Simulation summary

When water attack facilitated by HF(aq) on the SiN_x model cluster Si(NH$_2$)$_2$(OH)-NHSiH$_3$ with rupture of the Si–N bond (microsolvated by 3 extra waters, 1 mol/L etchant, associative route) is calculated with r2SCAN-D4/SMD//B3LYP-D4 (remark: this method missed its lab check; the change with temperature is unreliable; probably overstates the barrier, as another protonated group would leave first; ωB97M-V's Si-N barriers are far below those from measured etch rates), the lg(k/s⁻¹) per bond from Eyring theory at 80 °C and c(etchant) = 1 mol/L is 3.4.

When a C atom (bonded to F, and to 2 Si and 2 Ti of the surface) of intact adsorbed CF on bare C54-TiSi2(001) (coverage 0.64 per nm²) is calculated with r2SCAN ΔSCF on r2SCAN+rVV10 geometries (remark: its lab check passed, but had no case like this; the thin slab distorts; the surface is metastable, as it has a lower form; at best metastable, as a reacted form is lower), the C 1s core-level binding energy relative to E$_F$ (calibrated against one experimental peak) is 284.73 eV.

We ran rev-vdW-DF2 on C2H5 adsorbed on Si-terminated HfSi(210) (axes b < c < a) and found that its shortest C–Si bond length between adsorbate and surface is 1.99 angstrom, its shortest C–Hf bond length between adsorbate and surface is 2.74 angstrom, its shortest H–Hf bond length between adsorbate and surface is 2.18 angstrom, its r$_{max}$(C–H), adsorbate-internal bonds is 1.14 angstrom and its d(C–C) in the adsorbate is 1.53 angstrom.

We ran harmonic transition-state theory on optB88-vdW//rev-vdW-DF2 on the surface reaction Al(N(CH$_3$)$_2$)(C5H4C2H5)(ad) → Al(N(CH$_3$)$_2$)(ad) + C5H4C2H5(ad) on Al/Ni-terminated NiAl (110) (remark: the same calculation in rev-vdW-DF2 missed its lab check on barriers; no saddle was found on the path) and found that its base-10 logarithm of the forward reaction rate constant in s⁻¹ at 200 °C is 3.4, its base-10 logarithm of the forward reaction rate constant in s⁻¹ at 300 °C is 5.4, its base-10 logarithm of the forward reaction rate constant in s⁻¹ at 400 °C is 6.8 and its common logarithm of the rate constant of the back reaction in s⁻¹ per site, at 300 °C and unit coverages is 12.0.

We ran r2SCAN meta-GGA on the (1 0 0) surface plane of titanium monosilicide (TiSi) [Pnma] (FeB structure type (b < c < a), 19.5 Å thick slab, (1×1) relaxation cell, cut at a 0.96 Å interlayer gap, symmetric Ti termination, Si site at a depth of 1.09 Å below the outermost atom) (remark: r2SCAN probably overstates the clean faces' magnetism) and found that its z − z$_{bulk}$ (z along the outward surface normal) is -0.02 angstrom, its magnitude of the lateral shift from the unrelaxed bulk position is 0.04 angstrom, its Bader charge is -1.42 e and its minimum Si-Si distance is 2.364 angstrom.

When W on Ga's site near the interface of amorphous Al2O3 on amorphous InGa3Zn2O8 (0.6 Å into the amorphous InGa3Zn2O8 from interface 1, at a site bonded to 4 O) is calculated with r2SCAN meta-GGA (remark: one site in one model; includes a wider rearrangement of the stack; a lower state of another sort isn't counted; not converged with the cell's size), the effective U for charge state +2 is -0.50 eV.

When an In atom (bonded to 6 O; to 5 O without the defect; 3.89 Å from the defect) at an O vacancy (charge +2; the missing O was bonded to 3 In and 1 Ga; nearest metals In at 2.3 Å, In at 2.3 Å, Ga at 2.5 Å, In at 2.9 Å and Ga at 3.6 Å) in amorphous In-Ga oxide (In:Ga = 1:2) is calculated with LAK on r2SCAN geometries (remark: such values missed their lab check, which had only other elements; a learned potential made the glass; includes a lasting rearrangement of the glass), the ¹¹⁵In nuclear quadrupole coupling constant (C_Q) is 217 MHz.

When an isolated Co atom on Pt(111) precovered with 1/4 monolayer of C is calculated with transition-state theory on PBEsol with r2SCAN+rVV10's prefactor (remark: not checked against measurements; the added element's arrangement is assumed), the hopping rate per path in the easiest direction at 25 °C is 0.014 s⁻¹, the hopping rate per path in the easiest direction at 100 °C is 11 s⁻¹, the hopping rate per path in the easiest direction at 250 °C is 22000 s⁻¹ and the hopping rate per path in the easiest direction at 400 °C is 1.5e+06 s⁻¹.

We ran rev-vdW-DF2 on CH$_3$CH(CH$_3$)OH(ads) → CH$_3$CH(CH$_3$)O(ads) + H(ads) on Ru(0001) with 1.3 nm⁻² of preadsorbed 2,3-dimethylbutadiene (1.59 nm² cell, dmbd: 2,3-dimethylbutadiene) and found that its transition-state O–H bond length for the bond being broken is 1.42 angstrom, its magnitude of the imaginary frequency at the transition state in the rigid-slab approximation is 1174 cm-1, its transition-state net Bader charge of the adsorbate is -0.39 e and its ZPVE correction to the forward barrier height is -0.24 eV.

We ran rev-vdW-DF2 on the reaction MoH2Cp2* + O* → MoH2(Cp)* + cyclo[CH(O)CHCHCHCH]* on Mo(110) (remark: this method puts whole depositions too far uphill; an adsorbate's ring lies on the surface, and has nearly left its metal) and found that its ΔE of reaction with adsorbates at infinite separation is 1.33 eV.

We ran r2SCAN meta-GGA on Cu replacing Ir at the metastable variant of the coincidence interface between IrAl(110) and α-quartz SiO$_2$(0001) with O termination (one impurity atom per 1.27 nm², near-coincidence match of 10:6 surface cells, in-plane rotation 0°, misfit accommodated by straining SiO$_2$ 1.4% and -0.6%) (remark: this method missed its lab check; an idealized interface, with no sites tried inside the SiO2; the partner has distorted; the clean interface may be only metastable; the host has moments that may be an artifact; the conductor would break within itself first; the fracture surfaces are metastable; the bare oxygen-rich face may have a lower form) and found that its Rice-Wang ΔW$_{sep}$ per solute, solute retained on the cleaved IrAl surface (< 0 embrittling) is 0.18 eV and its solute-induced change in the work of separation per unit area, with the solute left on the IrAl fracture surface is 0.02 J m-2.

We ran optB88-vdW on rev-vdW-DF2 geometries on an ordered monolayer of C6H6O (R-OH → RO* + ½ H2, R = phenyl) on clean Ag(111) (Γ = 3.97 molecules nm⁻², 2/cell) (remark: not checked against measurements) and found that its grafting energy per molecule from the vapour onto the ungrafted surface (favourable when negative) is -0.37 eV.

We ran DD-PBE0 on HSE06 geometries on a Sr–vacancy defect pair (Sr$_{Zr}$–V$_{O}$) in monoclinic zirconium oxide [P2$_1$/c] (charge -1, spin 1/2, on the O site with 3 Zr at a mean 2.09 Å, about C1 symmetry, nucleus: Zr with 6 O at 2.07 to 2.18 Å, with the most spin) (remark: not checked against measurements) and found that its ⁹¹Zr quadrupole coupling constant C$_Q$ is -55.6 MHz.

When a single Ag adatom on Au(111) under 3% of biaxial compression is calculated with RPBE (remark: not checked against measurements), the hopping barrier along the easiest diffusion direction is 0.034 eV.

When the elementary step SiClN(CH$_3$)$_2$* → N(CH$_3$)$_2$* + SiCl* on CoSi$_2$(110) with mixed Co/Si termination is calculated with harmonic transition-state theory on rev-vdW-DF2 (remark: this method missed its lab check on barriers), the base-10 logarithm of the forward reaction rate constant in s⁻¹ at 200 °C is 8.4, the base-10 logarithm of the forward reaction rate constant in s⁻¹ at 300 °C is 9.3, the base-10 logarithm of the forward reaction rate constant in s⁻¹ at 400 °C is 9.9 and the common logarithm of the rate constant of the back reaction in s⁻¹ per site, at 300 °C and unit coverages is 3.2.

We ran r2SCAN+rVV10 on a single Re adatom on Al(111) (remark: this method missed its lab check on metal adatoms; functionals disagree on its spin; one such structure, met by chance) and found that its E$_{ads}$ relative to the isolated atom, incorporated or surface-restructured configuration is -7.177 eV.